First-principles data

Task: estimate the r2SCAN meta-GGA result for tetragonal MgLaPt (P4/nmm).
Answer: cell length a 4.250 Å, lattice parameter c 7.853 Å, crystallographic density Dx 8.390 g/cm3 and average nearest-neighbor distance ⟨dNN⟩ 2.938 Å

Q: What does r2SCAN meta-GGA give for orthorhombic Y2NiAg (Amm2)?
A: The volume per atom is 22 Å3/atom.

Q: What does B3PW91 give for trigonal MgCdZn2Se4 (P3m1)?
A: The calculated smallest direct gap is 2.328 eV.

Q: What does HSE06 hybrid DFT give for cubic Au3Li (Pm-3m) (in the Au3Cu lattice) (remark: without LO-TO splitting)?
A: The top zone-centre optical mode is 287 1/cm.

Task: estimate the DFT-LDA result for rhombohedral Cs4BeBi2 (R-3m).
Answer: volume per atom 47 Å3/atom

Q: What does DFT (PBEsol) give for cubic ScNbO4 (scandium niobate) (F-43m) (in the AlNbO4 lattice) (remark: without LO-TO splitting)?
A: The top zone-centre optical mode is 1213 1/cm.

Task: estimate the HSE06 hybrid DFT result for monoclinic Cr5Cu (P2/m).
Answer: calculated band gap 0.0 eV

Q: What does TM give for cubic HfRuIrGa (F-43m) (in the TiRuIrGa lattice)?
A: The density of electronic states g(E) within roughly 0.2 eV on either side of the Fermi level is 0.062 states/eV per atom.

Q: What does B1WC give for Y2MoO6 (I-42m)?
A: The calculated smallest direct gap is 5.275 eV.

Task: estimate the r2SCAN meta-GGA result for orthorhombic La6ZnCd3 (Amm2).
Answer: average distance from Cd to its 8 nearest neighbors 3.366 Å

Q: What does OFR2 give for CrMn2Ru (Fm-3m) (on the lattice of CrMn2Ni) (remark: doubtful)?
A: The density of electronic states g(E) within roughly 0.2 eV on either side of the Fermi level is 0.626 states/eV per atom, the mean magnitude of the group velocity on the Fermi surface is 2.453 10⁵ m/s, the spin polarization P close to the Fermi level is 72.94 % and the highest spin moment of any atom is 2.861 Bohr magnetons.

Task: estimate the HSE06 hybrid DFT result for SrIn2S4 (I422).
Answer: calculated smallest direct gap 3.321 eV and direction-averaged hole mass mh (harmonic mean) 0.883 m0

Q: What does HSE06+D3(BJ) give for α-oxygen (C2/m)?
A: The calculated band gap is 4.5 eV.

Task: estimate the r2SCAN meta-GGA result for orthorhombic ZnAu2SiS4 (Pmn21).
Answer: volume per atom 21 Å3/atom

Task: estimate the optB88-vdW result for tetragonal HfW2N (P4/nmm).
Answer: density of electronic states g(E) within roughly 0.2 eV on either side of the Fermi level 0.470 states/eV per atom

Task: estimate the PET-MAD-S 1.6 (machine-learned potential) result for monoclinic La2Al2S (C2/m).
Answer: volume per atom 26 Å3/atom

Q: What does r2SCAN meta-GGA give for monoclinic PdCu2 (C2/m) (under 8 GPa)?
A: The cell length a is 7.915 Å, the unit-cell parameter b is 3.736 Å, the lattice parameter c is 5.120 Å, the crystallographic density Dx is 10.62 g/cm3, the average nearest-neighbor distance ⟨dNN⟩ is 2.523 Å and the shortest bond length from Pd to its first coordination sphere is 2.516 Å.

Q: What does Stillinger-Weber (force field) give for rhombohedral CdZn4S2Te3 (R3m) (+1.6% isotropic strain within the (10-10) plane)?
A: The volume per atom is 26 Å3/atom.

Q: What does r2SCAN meta-GGA give for monoclinic Ba2SiF8 (C2/m)?
A: The volume per atom is 17 Å3/atom.

Q: What does HSE06 hybrid DFT give for CoNi3Fe2 (P2/m) (remark: doubtful: the cell isn't fully relaxed)?
A: The volume per atom is 12 Å3/atom.

Task: estimate the SevenNet-l3i5 (machine-learned potential) result for orthorhombic Mg4Al (Immm).
Answer: B0 41 GPa

Q: What does AK13 give for cubic Ca4Po3Te (Pm-3m) (+2.4% isotropic strain within the (001) plane)?
A: The calculated band gap is 2.8 eV.

Q: What does DFT-LDA give for cubic HfRhIrSn (F-43m)?
A: The volume per atom is 16 Å3/atom.

Task: estimate the DFT-LDA result for orthorhombic Rb2AuAs (Cmcm).
Answer: lowest optical-branch frequency at the BZ center (negative for an imaginary mode) 47.89 1/cm